DFT results

CoCu₃ in Cmcm (parallel spins) was studied in PBEsol, where its lattice constant a equals 7.212 Å, its lattice constant b equals 7.020 Å, its lattice constant c equals 3.523 Å, its density equals 9.294 g/cm³ and its mean distance to the nearest neighbour equals 2.438 Å.

Within r2SCAN, TiCrIr₆ in P6̄m2 is found to have a lattice constant a of 5.434 Å, a lattice constant c of 4.342 Å, a density of 18.74 g/cm³ and a mean distance to the nearest neighbour of 2.672 Å.

Within r2SCAN, YBiO₃ in P3̄m1 is found to have a lattice constant a of 3.740 Å, a lattice constant c of 11.96 Å, a density of 7.930 g/cm³ and a mean distance to the nearest neighbour of 2.331 Å.

AgIn₃Sb₃ in I4mm (external pressure of 6 GPa) was studied in PBEsol, where its lattice constant a equals 3.200 Å, its lattice constant c equals 30.81 Å, its density equals 8.606 g/cm³, its mean distance to the nearest neighbour equals 3.076 Å, its shortest distance from Ag to its first shell of neighbours equals 2.905 Å and its longest distance from Ag to its first shell of neighbours equals 3.200 Å.